Calculated properties

| Crystal | Symmetry | Case | Functional | Remark | Result | experiment |
|---|---|---|---|---|---|---|
| Na₂SSe | P6₃mc | -0.8% (101̄0) biaxial strain | HSE06 | - | c-axis length 10.44 Å; D_calc 2.763 g/cm³; mean distance to the closest neighbouring atom 2.602 Å; min. S–1NN distance 2.282 Å; longest S–X distance (X = first-shell neighbor) 2.282 Å; strain perpendicular to the (101̄0) plane 0.488 % | - |
| Ag₂AuNi₃Pd₃Sn₆ | R3 | +1% (101̄0) biaxial strain | r2SCAN | - | c-axis length 16.65 Å; D_calc 9.822 g/cm³; mean distance to the closest neighbouring atom 2.664 Å; min. Ag–1NN distance 2.746 Å; longest Ag–X distance (X = first-shell neighbor) 3.037 Å; strain perpendicular to the (101̄0) plane -1.001 % | - |
| lanthanum yttrium lutetium oxide La₂Y₃LuO₉ | P3m1 | -1.6% (101̄0) biaxial strain | HSE06 | - | c-axis length 17.51 Å; D_calc 6.739 g/cm³; mean distance to the closest neighbouring atom 2.295 Å; min. O–1NN distance 2.209 Å; longest O–X distance (X = first-shell neighbor) 3.182 Å; strain perpendicular to the (101̄0) plane 2.430 % | - |
| carbon dioxide | P4₂/mnm | - | HSE06+D3 | - | c-axis length 4.818 Å; D_calc 1.613 g/cm³; mean distance to the closest neighbouring atom 1.162 Å; min. C–1NN distance 1.162 Å; longest C–X distance (X = first-shell neighbor) 1.162 Å | CO2 (dry ice, Pa-3): density = 1560 kg/m³ |
| LiScSeTe | R3m | - | PBEsol | doubtful | c-axis length 19.95 Å | - |
| AgCuHgSnTe₄ | I4̄ | +0.75% (001) biaxial strain | r2SCAN | - | c-axis length 12.60 Å; D_calc 6.433 g/cm³; mean distance to the closest neighbouring atom 2.669 Å; min. Te–1NN distance 2.576 Å; longest Te–X distance (X = first-shell neighbor) 2.878 Å; strain perpendicular to the (001) plane -0.700 % | - |
| calcium tungsten manganese phosphide CaWMnP₂ | I4̄m2 | uniaxially strained by -1% along [100] | PBEsol | - | c-axis length 10.57 Å; D_calc 7.015 g/cm³; mean distance to the closest neighbouring atom 2.502 Å; min. W–1NN distance 2.366 Å; longest W–X distance (X = first-shell neighbor) 2.371 Å; mean strain normal to the load axis 0.494 % | - |
| Ta-Al-W compound Ta₄AlW₅ | P4/mmm | +1.2% (100) biaxial strain | r2SCAN | - | c-axis length 15.57 Å; D_calc 16.59 g/cm³; mean distance to the closest neighbouring atom 2.778 Å; min. Al–1NN distance 2.694 Å; longest Al–X distance (X = first-shell neighbor) 3.317 Å; strain perpendicular to the (100) plane -1.242 % | - |